Computed values

When Fe$_{2}$SnP$_{3}$O$_{12}$ (No. 167) is calculated with r2SCAN+U, the max. atomic-sphere spin moment m$_{s}$ is 3.99 μ_B, the mean spin-splitting energy over the uppermost 1 eV of the occupied bands is 0.001 eV, the average spin splitting within 1 eV above the conduction band minimum is 0.004 eV and the energy difference E$_{non}$-AM − E$_{AM}$ between the most stable non-altermagnetic and altermagnetic orders is 15 meV per magnetic atom.
We ran r2SCAN+U+rVV10 on CsTlMn2Cl6 (C2/c) and found that its max. atomic-sphere spin moment m$_{s}$ is 4.30 μ_B and its energy difference E$_{non}$-AM − E$_{AM}$ between the most stable non-altermagnetic and altermagnetic orders is -0.2 meV per magnetic atom.
We ran r²SCAN on Pt$_{2}$NiCr (No. 47) and found that its max. atomic-sphere spin moment m$_{s}$ is 2.92 μ_B.
When IrRh$_{2}$Fe (No. 139) is calculated with r²SCAN, the max. atomic-sphere spin moment m$_{s}$ is 3.30 μ_B.